First-principles data

Formula & Space group & System & Theory & Remark & Result \\
\hline
YCuBi2 & P4/nmm, No. 129 & (100) surface plane, 6.7 Å film & r²SCAN & - & mean nearest-neighbour distance 2.889 Å; geometric slab thickness excluding atomic radii 5.124 Å; closest atom–atom distance 2.630 Å \\
WRh5 & Amm2, No. 38 & (010) surface plane, 4.1 Å film & r²SCAN & - & mean nearest-neighbour distance 2.532 Å; geometric slab thickness excluding atomic radii 2.655 Å; closest atom–atom distance 2.433 Å \\
Hf3VTe8 & R-3m, No. 166 & 2D form, 1 layer & rev-vdW-DF2 & - & mean nearest-neighbour distance 2.816 Å; vertical distance between the top and bottom atoms 3.639 Å; lattice parameter a 7.718 Å \\
TaNbVW & F-43m & (110) surface, 9.0 Å film & r²SCAN & - & mean nearest-neighbour distance 2.674 Å; geometric slab thickness excluding atomic radii 6.674 Å; closest atom–atom distance 2.652 Å \\
Pt2Ni & I41/amd, No. 141 & (001) surface plane, 11.4 Å film & r²SCAN & - & mean nearest-neighbour distance 2.649 Å; geometric slab thickness excluding atomic radii 9.656 Å; closest atom–atom distance 2.618 Å \\
CrRu5Si4 & P4/mmm & (110) surface, 8.2 Å film & r²SCAN & not the ground state & mean nearest-neighbour distance 2.463 Å; geometric slab thickness excluding atomic radii 6.298 Å; closest atom–atom distance 2.378 Å \\
PtPdZn4 & C2/m, No. 12 & (100) surface plane, 12.2 Å film & r²SCAN & - & mean nearest-neighbour distance 2.632 Å; geometric slab thickness excluding atomic radii 10.67 Å; closest atom–atom distance 2.604 Å \\
InGa3Se3S & Pm, No. 6 & 2D form, 1 layer & HSE06+D3 & - & mean nearest-neighbour distance 2.435 Å; vertical distance between the top and bottom atoms 5.074 Å; lattice parameter a 3.773 Å; b-axis length 6.546 Å \\
HgSn3SbP & P21/m, No. 11 & (010) surface plane, 4.0 Å film & GGA-PBEsol & - & mean nearest-neighbour distance 2.785 Å; geometric slab thickness excluding atomic radii 2.643 Å; closest atom–atom distance 2.636 Å \\
CdTe & Pnma, No. 62 & (110) surface plane, 7.9 Å film & HSE & - & mean nearest-neighbour distance 2.778 Å; geometric slab thickness excluding atomic radii 7.291 Å; closest atom–atom distance 2.733 Å \\
Be3ZnO4 & I-42m, No. 121 & (100) surface plane, 10.0 Å film & HSE & - & mean nearest-neighbour distance 1.623 Å; geometric slab thickness excluding atomic radii 9.760 Å; closest atom–atom distance 1.462 Å \\
chalcopyrite AgInSe2 & - & (110) surface plane, 4.3 Å film & r²SCAN & - & mean nearest-neighbour distance 2.541 Å; geometric slab thickness excluding atomic radii 3.199 Å; closest atom–atom distance 2.536 Å \\
Ca3Pt2Au & Cmmm, No. 65 & (100) surface plane, 9.8 Å film & r²SCAN & - & mean nearest-neighbour distance 2.948 Å; geometric slab thickness excluding atomic radii 7.777 Å; closest atom–atom distance 2.896 Å \\
In5N2As2Sb & R3m, No. 160 & (11-20) surface plane, 8.0 Å film & r²SCAN & - & mean nearest-neighbour distance 2.345 Å; geometric slab thickness excluding atomic radii 7.846 Å; closest atom–atom distance 2.090 Å \\
Sc5Ru4In & P4/mmm & (110) surface, 6.8 Å film & r²SCAN & - & mean nearest-neighbour distance 2.726 Å; geometric slab thickness excluding atomic radii 4.768 Å; closest atom–atom distance 2.615 Å \\
Hf4SiP & P4/mcc, No. 124 & (101) surface plane, 10.1 Å film & r²SCAN & - & mean nearest-neighbour distance 2.666 Å; geometric slab thickness excluding atomic radii 8.608 Å; closest atom–atom distance 2.551 Å \\